[r2SCAN+rVV10] Ti3TeS8 in R-3m: stiffness matrix element C11 = 145 GPa, stiffness matrix element C12 = 28.9 GPa, stiffness matrix element C13 = 9.8 GPa, stiffness matrix element C33 = 34.2 GPa, stiffness matrix element C44 = 5.5 GPa, stiffness matrix element C14 = 1.3 GPa